Crystal & System & Functional & Remark & Result \\
\hline
the reaction CCHCHCHC* → CHCHCHC* + C* on Al/Sc-terminated Al3Sc(111) & - & rev-vdW-DF2 & not checked against measurements; an adsorbed atom has sunk below the surface & surface reaction energy ΔE, each adsorbate in its own cell -0.42 eV \\
Mo(110) + 0.9 F nm⁻² (terrace) & etch step *MoF3 + *F → MoF4(g) (the Mo is an adatom, and takes F from the terrace), 1.12 nm² cell & r²SCAN+rVV10 & not checked against measurements; a structure isn't fully relaxed & ΔE_reaction (product adsorbed, most stable form found) -0.34 eV \\
the reaction Al(C2H5)2Cl* → Al(C2H5)Cl* + C2H5* on Al/Ir-terminated IrAl(110) & - & r²SCAN+rVV10//rev-vdW-DF2 & this method puts whole depositions too far uphill & surface reaction energy ΔE, each adsorbate in its own cell -0.25 eV \\
Ti(0001) + 0.8 Cl nm⁻² (terrace) & etch step *Ti + *Cl → TiCl(g) (the Ti is an adatom, and takes Cl from the terrace), 1.19 nm² cell & RPBE//r²SCAN+rVV10 & not checked against measurements; its electronic state is in doubt; r2SCAN+rVV10's magnetism here may be an artefact & surface reaction energy before product desorption 0.08 eV \\
the reaction SiH2F* → SiHF* + H* on Si-terminated tetragonal MoSi2(112) & - & r²SCAN+rVV10//rev-vdW-DF2 & not checked against measurements & surface reaction energy ΔE, each adsorbate in its own cell -0.44 eV \\
step from cyclo[C(CH2)CCHCHCH]* and O* (initial state) to cyclo[C(CH)CCHCHCH]* and OH* (final state) on the Pt(111) facet & - & RPBE//rev-vdW-DF2 & not checked against measurements & surface reaction energy ΔE, each adsorbate in its own cell 0.10 eV \\
reaction RuO(Cp)* → RuO* + (Cp)* on Ru(10-15) & - & r²SCAN+rVV10//rev-vdW-DF2 & this method puts whole depositions too far uphill & surface reaction energy ΔE, each adsorbate in its own cell -0.45 eV \\
OH-terminated amorphous SiO2 (4.1 OH nm⁻²) & reaction C2F3O2* + H* → CF3COOH at a full inhibitor layer of CF3COOH (bound by CF3COOH + OH* → C2O2F3* + H2O; 3.4 per nm²), 1.45 nm² cell & optB88-vdW//r²SCAN+rVV10 & r2SCAN+rVV10 missed its lab check on layers' densities and losses; one patch of a glass that a learned potential made; the adsorbed product is no minimum; the slab has a lower form & energy change of reaction, with the products still adsorbed 0.54 eV; gaseous product desorption energy 0.77 eV \\
OH-terminated amorphous Al2O3 (7.2 OH nm⁻²) & reaction OH* + phenol → OPh* + H2O, 1.11 nm² cell & r²SCAN+rVV10 & not checked against measurements; one patch of a glass that a learned potential made; other bonds change too; the slab has a lower form & reaction energy between isolated reactants and isolated products -0.56 eV; gaseous product desorption energy 0.24 eV \\
bare TiN(100) slab & reaction Si2Cl6 → Si(SiCl3)Cl2* + Cl*, 1.16 nm² cell & rev-vdW-DF2//r²SCAN+rVV10 & not checked against measurements; the product is barely a minimum & ΔE, separated reactants → adsorbed products -2.58 eV \\
the reaction C2* → 2 C* on Rh(211) & - & rev-vdW-DF2 & not checked against measurements & surface reaction energy ΔE, each adsorbate in its own cell -0.57 eV \\
OH-terminated amorphous HfO2 (6.7 OH nm⁻²) & reaction [C2H5S]* + HfCp(NMe2)3 → NMe2* + [C2H5S]Hf(C5H5)(NMe2)2 (HfCp(NMe2)3 = (cyclopentadienyl)tris(dimethylamido)hafnium) at a full inhibitor layer of ethanethiol (bound by EtSH + OH* → C2H5S* + H2O; 3.3 per nm²), less one molecule per cell,, 1.19 nm² cell & ωB97M-V//r²SCAN+rVV10 & not checked against measurements; one patch of a glass that a learned potential made; the separated products may be too high & reaction energy between isolated reactants and isolated products 0.27 eV \\
reaction Al(N(CH3)2)2(Me-amd)* → Al(N(CH3)2)(Me-amd)* + N(CH3)2* on Al-terminated θ-CuAl2(001) & Me-amd: N,N'-dimethylacetamidinate & r²SCAN+rVV10//rev-vdW-DF2 & this method puts whole depositions too far uphill & surface reaction energy ΔE, each adsorbate in its own cell 0.06 eV \\
otherwise H-covered Si(001)-2×1 & reaction GeH3* + H* → GeH2* + H2(g) (elimination from an adsorbed fragment; the group's H leaves with the other site's H, and its Ge atom bonds to that site) at the two atoms of one dimer (Si-GeH3 and Si-H), 2.36 nm² cell & HSE06-D3(BJ)//r²SCAN+rVV10 with a ωB97M-V cluster correction & not checked against measurements & ΔE_rxn (separated products) 1.45 eV; ΔE_rxn (adsorbed products, before desorption) 1.37 eV; ΔE_des of the gaseous product 0.08 eV \\
reaction Al(CH3CH(CH2)CH3)3F* + TiF3* → Al(CH3CH(CH2)CH3)2F* + Ti(CH3CH(CH2)CH3)F3* on Al-terminated γ-TiAl(110) & - & optB88-vdW//rev-vdW-DF2 & this method puts whole depositions too far uphill & surface reaction energy ΔE, each adsorbate in its own cell -0.62 eV \\
SiF2N(CH3)2* → N(CH3)2* + SiF2* over Ni-terminated δ-Ni2Si (100) (b < a < c) & - & r²SCAN+rVV10//rev-vdW-DF2 & not checked against measurements & surface reaction energy ΔE, each adsorbate in its own cell 0.66 eV \\